According to PBEsol, monoclinic B4Ge [Cm] has a DOS near E_F (about ±0.4 eV) of 0.100 states/eV per atom.
According to PBE, the rhombohedral Ga5As2Sb3(11-20) surface [R3m] (8.5 Å slab) has a surface formation energy of 0.43 J/m2.